Within r2SCAN+rVV10, Ti-substituted Pca2₁ ZrO2, 12.5% of cation sites ((111) film at -2% biaxial strain, one quasi-random Zr28Ti4O64 cell) is found to have a mean polar displacement of the anions from their fluorite sites of 0.303 Å and a mean in-plane stress (positive if tensile) of -7.7 GPa.